DFT results

p(2×2) asymmetric-dimer reconstruction of clean Ge(100), surface Ge atom (bonded to 3 Ge, and to C of the adsorbate; 0.4 Å below the adsorbate-free surface's top heavy atom) beside reacted AlMe3 (split into C2H6Al (on Ge) and CH3 (on Ge)), coverage 0.78 per nm² / PBEsol ΔSCF on r2SCAN+rVV10 geometries (remark: its lab check passed, but had no case like this; a 3p hole stands in for the 3d one; other products may be lower) / core-level Ge 3d5/2 binding energy (from the vacuum level of the adsorbate-free surface, calibrated to one measured line): 33.77 eV / core-level Ge 3d5/2 binding-energy shift (relative to the substrate's own line): -0.05 eV
clean p(2×2)-reconstructed Si0.5Ge0.5(100) surface with asymmetric dimers, surface Ge atom (bonded to Si and 3 Ge; 1.5 Å below the surface's top heavy atom; one of 3 alike) / PBEsol ΔSCF on r2SCAN+rVV10 geometries (remark: one random arrangement of the alloy; a 3p hole stands in for the 3d one) / core-level Ge 3d5/2 binding energy (from the vacuum level, calibrated to one measured line): 33.83 eV / core-level Ge 3d5/2 binding-energy shift (relative to the substrate's own line): -0.10 eV